First-principles data

With r2SCAN+rVV10, we obtain for cubic Ca3AsCl3 (space group Pm-3m, cubic) a shear modulus of elasticity of 29.3 GPa, a tensile modulus of 71.7 GPa, a Poisson's ratio (μ) of 0.22, a mass density of 2.68 g/cc, a bulk modulus B of 43.1 GPa and a universal anisotropic index of 0.69. Calculations on Ta2Nb5V (space group I4/mmm) with r2SCAN yield a shear modulus of elasticity of 43.8 GPa, a tensile modulus of 121 GPa, a Poisson's ratio (μ) of 0.38, a mass density of 10.3 g/cc, a bulk modulus B of 168 GPa and a universal anisotropic index of 0.32.